Calculated properties

Within r2SCAN, an H on metal at an O vacancy holding one H (charge +1) in a-InGaZnO4 obtained at a quenching rate of 270 K ps⁻¹ (remark: such values missed their lab check, which had only other elements; a learned potential made the glass; some sites include a lasting rearrangement of the glass) is found to have an absolute ²H quadrupole coupling constant C_Q, averaged over 24 sites of 0.061 MHz, a lowest absolute value of C_Q(²H) across 24 sites of 0.030 MHz, a max abs(C_Q) for ²H over 24 sites of 0.089 MHz, a 1σ variation over 24 sites in the unsigned ²H NMR quadrupolar coupling C_Q of 0.015 MHz, a size of the quadrupole coupling C_Q of ²H (mean over the 4 sites where it's bonded to 1 Ga) of 0.076 MHz and a size of the quadrupole coupling C_Q of ²H (mean over the 4 sites where it's bonded to 1 Ga and 1 Zn) of 0.069 MHz. MoO2Cl2 adsorbed on a full inhibitor layer of butyltrihydroxysilane (bound by Si(nBu)(OH)3 + H* → SiC4H11O2* + H2O; 2.8 per nm²), less one molecule per cell, on amorphous SiO2 surface with an OH density of 4.1 nm⁻² (at a gas pressure of 10 Pa, in a 1.45 nm² simulation cell) was studied in transition-state theory on ωB97M-V//r2SCAN+rVV10 (remark: not checked against measurements; one patch of a glass that a learned potential made; the slab has a lower form; with estimated vibrations), where its log10 θeq of the intact molecule at 400 °C, neglecting reactions equals -6.3.